Simulation summary

Task: estimate the PBEsol result for Bi2InTe2Se2Cl (Cm, no. 8).
Answer: average distance d_avg from Se to the 3 nearest atoms 2.793 Å and average distance d_avg from Te to the 3 nearest atoms 2.982 Å

Q: What does PBEsol give for Hf2Ga (I4/mcm)?
A: The c-axis resistivity–mean free path product is 8.302 10⁻¹⁶ Ω m².

Q: What does LAK give for AlB2N3 (I-4m2)?
A: The volume is 7.4 Å3/atom.

Task: estimate the r2SCAN result for Mn2FeZn (P4/mmm) (remark: doubtful: the cell isn't fully relaxed).
Answer: volume 12.9 Å3/atom

Task: estimate the r2SCAN result for AgZnInS3 (Cm, no. 8).
Answer: softest optical mode frequency at q = 0 (negative if unstable) 38.93 cm-1

Q: What does LDA give for Cs2AgTlCl2F4 (I4/mmm) (remark: doubtful: it includes the strain energy of another functional's geometry)?
A: The mixing energy relative to Cs2AgTlF6 and Cs2AgTlCl6 in the Fm-3m structure is 58.35 meV atom⁻¹.

Task: estimate the r2SCAN result for Ca2LaTaO6 (C2/m, no. 12) (+1.12% shear strain between [100] and [010]).
Answer: ⟨dNN⟩ 2.101 Å, shortest Ca nearest-neighbour distance 2.336 Å and largest Ca–ligand distance in the first coordination shell 2.423 Å

Task: estimate the SG4 result for Ba2La2InGa3Al4 (I4mm, no. 107).
Answer: formation energy per atom -0.40 eV per atom

Q: What does optB88-vdW give for PdPt2TeS4Se (P1, no. 1)?
A: The formation energy per atom is -0.42 eV per atom.

Task: estimate the HSE06 result for NaCa2AlS4 (I-42m, no. 121) (remark: doubtful: it relaxed to a cell whose proportions differ from the given one's by over 8%).
Answer: volume 26.7 Å3/atom

Task: estimate the r2SCAN result for Ba2SrIn3Sn3H3 (R3, no. 146).
Answer: formation energy per atom -0.56 eV per atom

Q: What does LDA give for TiNbCu3Al (Amm2, no. 38) (on the lattice of TiNbRu3Al)?
A: The electronic DOS in a window of about ±0.2 eV centered on the Fermi energy is 0.955 states/eV per atom.

Q: What does r2SCAN give for C15 TiCr2 (+3.38% shear strain between [001] and [110])?
A: The electronic DOS in a window of about ±0.2 eV centered on the Fermi energy is 0.487 states/eV per atom, the energy relative to the unstrained structure is 4.123 meV atom⁻¹ and the shearing stress (τ) is 2.913 GPa.

Q: What does PET-MAD-S 1.6 (machine-learned potential) give for In4GaN5 (R-3m)?
A: The elastic modulus C44 is 95.91 GPa, the VRH Poisson's ratio is 0.301, the longitudinal wave velocity of the polycrystalline aggregate is 6.157 km s⁻¹, the speed of sound (shear waves, polycrystal) is 3.287 km s⁻¹ and the Debye characteristic temperature from elastic data is 478.1 K.

Q: What does PBEsol give for Sc3Co2Zn (P4/mmm, no. 123)?
A: The volume is 15.7 Å3/atom.

Task: estimate the PET-OMat-S (machine-learned potential) result for C16 Zr2Ni (I4/mcm) (+2.25% uniaxial strain along [110], other dimensions held).
Answer: softest optical mode frequency at q = 0 (negative if unstable) 95.05 cm-1

Task: estimate the SevenNet-0 (machine-learned potential) result for InAl3P2As2 (R3m, no. 160) (+2% biaxial strain in the (0001) plane).
Answer: energy relative to the unstrained structure 7.697 meV atom⁻¹ and mean in-plane normal stress in the tension-positive convention 2.561 GPa

Q: What does PBEsol give for CaLaSe2 (R-3m)?
A: The Debye characteristic temperature from elastic data is 284.7 K.

Q: What does PBEsol give for Ni5ZnSe (P4/mmm) (remark: doubtful: the average over energy may be far from the value at the Fermi level itself, and can even change the other way)?
A: The electronic DOS in a window of about ±0.2 eV centered on the Fermi energy is 0.450 states/eV per atom.

Task: estimate the r2SCAN+SOC result for Li7TaO6 (R3) (-0.75% biaxial strain in the (11-20) plane).
Answer: energy relative to the unstrained structure 0.643 meV atom⁻¹ and mean in-plane normal stress in the tension-positive convention -1.509 GPa

Task: estimate the PBEsol result for TiPt5P (P4/mmm) (+2.25% shear strain between [110] and [001]) (remark: without LO-TO splitting).
Answer: highest-frequency Γ mode without LO–TO splitting 360 cm-1

Q: What does MACE-MPA-0 (machine-learned potential) give for Mg5NbO6 (C2/m)?
A: The B0 is 178 GPa.

Task: estimate the PET-MAD-S 1.6+D3(BJ) (machine-learned potential) result for Be3ZnS3Se (R3m, no. 160).
Answer: elastic modulus C44 47.10 GPa, VRH Poisson's ratio 0.247, longitudinal wave velocity of the polycrystalline aggregate 6.732 km s⁻¹, speed of sound (shear waves, polycrystal) 3.900 km s⁻¹ and Debye characteristic temperature from elastic data 510.4 K

Task: estimate the r2SCAN result for CaCd7O8 (P3m1, no. 156).
Answer: B0 92 GPa

Q: What does GW (G0W0 from r2SCAN) give for MgHgS2 (R-3m, no. 166) (at 2 GPa)?
A: The computed minimum direct energy gap is 3.509 eV.

Task: estimate the PET-MAD-S 1.6 (machine-learned potential) result for Cd4ZnSeTe4 (I-4m2, no. 119) (-0.75% biaxial strain in the (001) plane).
Answer: softest optical mode frequency at q = 0 (negative if unstable) 30.21 cm-1

Q: What does HSE06+D3(BJ) give for TiTeSe4 (C2/m)?
A: The volume is 23.2 Å3/atom.

Task: estimate the PBEsol+DMFT result for Nb2VC3 (P-3m1, no. 164).
Answer: largest long-lived d-shell local moment in the paramagnetic state 0.179 μ_B, largest instantaneous d-shell magnetic moment 1.761 μ_B and QP mass enhancement 1.143

Q: What does HSE06 give for Nb2WMo (C2/m)?
A: The formation energy per atom is -0.06 eV per atom.

Task: estimate the TASK result for CsScS2 (R-3m, no. 166).
Answer: electron effective mass m* 0.68 m_0

Q: What does LDA give for Sc4NiIr3 (I4/mmm, no. 139) (remark: doubtful: it includes the strain energy of another functional's geometry)?
A: The formation energy per atom is -0.91 eV per atom.

Task: estimate the M06-SX result for YLu2F3Br6 (C2/m) (remark: doubtful: it includes the strain energy of another functional's geometry).
Answer: mixing energy relative to YFBr2 and LuFBr2 in the Immm structure 0.196 meV atom⁻¹